Calculated properties

formula  space group  theory  reflectivity for light of wavelength 450 nm [%]  reflectivity for light of wavelength 550 nm [%]  reflectivity for light of wavelength 633 nm [%]  reflectivity for light of wavelength 650 nm [%]
intermetallic SrMgAgZn  R3m  DFT-r2SCAN  46  67  68  68
LaCuGe (lanthanum copper germanide)  I41md  DFT-r2SCAN  40  44  46  46